DFT results

Within r²SCAN+rVV10 with HSE06 band edges, interstitial H in 1T-HfS2 [P-3m1] is found to have a transition level above valence band (+1/-1) of 1.67 eV and a transition level below conduction band (+1/-1) of 0.19 eV.